r2SCAN-D4/SMD//B3LYP-D4 with 12 explicit outer waters run on the aqueous equilibrium [Pb(H2O)6]²⁺ + C5H7O2⁻ ⇌ [Pb(C5H7O2)(H2O)3]⁺ + 3 H2O, ligand, in any protonation state: acetylacetonate (remark: the same calculation in ωB97M-V/SMD missed its lab check; the method's mean absolute error on like measurements is 1.9 log units) finished: log10 of the binding constant at 25 °C = 7.6
r2SCAN with semicore states run on amorphous Ga2O3, Ga atom (bonded to 4 O at 1.83 to 1.90 Å) (the lower in coupling of 2 such), defect-free, quenched sample 1 (remark: such values missed their lab check; a learned potential made the glass) finished: quadrupole coupling C_Q of ⁷¹Ga = -28.5 MHz
transition-state theory on r2SCAN+rVV10 run on bare C54-TiSi2(001) slab, MoO2Cl2 adsorbed on a full inhibitor layer of aniline (bound by aniline → C6H6N* + H*; 4.5 per nm²), 1.57 nm² periodic slab, gas held at 10 Pa (remark: not checked against measurements; it binds more strongly between the inhibitors; rates may be too high at low temperature; the slab has a lower form; with estimated vibrations) finished: log10 of the equilibrium fractional coverage by the intact molecule, ignoring reactions (400 °C) = -10.6
HSE06 hybrid DFT run on Ge vacancy in free-standing puckered monolayer GeS (remark: such sites, shapes and spins missed their lab check) finished: net spin moment (charge +2) = 0.0 μB, net spin moment (charge +1) = 1 μB, net spin moment (charge 0) = 0.0 μB, net spin moment (charge -1) = 1 μB, net spin moment (charge -2) = 0.0 μB
rev-vdW-DF2 run on CH2 on an initially clean (110) surface of NiAl, 1.08 intact molecules per nm² (remark: the same calculation in r2SCAN+rVV10 missed its lab check) finished: adsorption energy (negative if bound) = -3.61 eV
r2SCAN+rVV10 run on lone Mo adatom on a suspended h-BN sheet, one layer thick, with one SW defect, at the top of the penetration barrier (remark: the atom heals the defect) finished: deformation energy of the sheet = 7.22 eV
r2SCAN-D4//ωB97X-D3(BJ) run on formation of the AsH3⁺/SiCl2⁻ ion pair in electron collisions with free SiCl2(AsH3) molecules (remark: not checked against measurements) finished: thermochemical threshold energy at 0 K = 8.63 eV
HSE06 on r2SCAN+rVV10 geometries run on unsupported 6-cation-layer (001) slab cleaved from ferroelectric o-HfO2 (Pca21), polar axis [001], coverage of 2 H2O per 26 Å² on each face, with 1 H⁺ per 26 Å² shifted from the positive face to the negative face (remark: not checked against measurements; sensitive to the arrangement of H; the k-mesh can miss a band edge) finished: electron affinity (from the bulk band edge, polarization's positive face) = 0.70 eV, electron affinity (from the bulk band edge, polarization's negative face) = -0.18 eV
transition-state theory on optB88-vdW//r2SCAN+rVV10 run on amorphous Si3N4 with 4.3 NH2 and 4.3 NH per nm², MoO2Br2 adsorbed, 1.16 nm² cell (remark: not checked against measurements; one patch of a glass that a learned potential made; the slab has a lower form) finished: Arrhenius activation energy of molecular desorption (250 °C) = 1.40 eV, log10 of the rate constant of molecular desorption in s⁻¹ (150 °C) = 1.4, log10 of the rate constant of molecular desorption in s⁻¹ (250 °C) = 4.6, log10 of the rate constant of molecular desorption in s⁻¹ (350 °C) = 6.7, log10 of the rate constant of molecular desorption in s⁻¹ (450 °C) = 8.2
r2SCAN+rVV10 run on 12-formula-unit anatase TiO2 cell containing 4 Al_Ti and 2 oxygen vacancies (V_O), one SQS supercell relaxed to zero stress, P1 symmetry (remark: not checked against measurements) finished: mean bond length of Ti = 1.905 Å, effective coordination number of Ti = 5.1, mean bond length of Al = 1.832 Å, effective coordination number of Al = 4.8
rev-vdW-DF2 run on AlF2I adsorbed on Al-terminated Al3Ti(110) (remark: this method missed its lab check on binding energies) finished: harmonic free energy of adsorption at 10 Pa (200 °C) = -0.92 eV, harmonic free energy of adsorption at 10 Pa (300 °C) = -0.65 eV, harmonic free energy of adsorption at 10 Pa (400 °C) = -0.38 eV
r2SCAN meta-GGA run on InGaZnO4 (P2/m), Si on Ga's site next to Zn on Ga's site, Ga and Zn ordered in rows, charge 0 (remark: such values missed their lab check) finished: initial-state O 1s binding-energy shift from the perfect crystal (one atom 0.9 Å from the defect's centre) = -0.08 eV, initial-state O 1s binding-energy shift from the perfect crystal (one atom 2.3 Å from the defect's centre) = 0.16 eV, initial-state O 1s binding-energy shift from the perfect crystal (one atom 2.4 Å from the defect's centre) = 0.40 eV, initial-state O 1s binding-energy shift from the perfect crystal (one atom 2.5 Å from the defect's centre) = -0.27 eV, initial-state O 1s binding-energy shift from the perfect crystal (one atom 2.6 Å from the defect's centre) = -0.44 eV, initial-state O 1s binding-energy shift from the perfect crystal (one atom 2.9 Å from the defect's centre) = -0.34 eV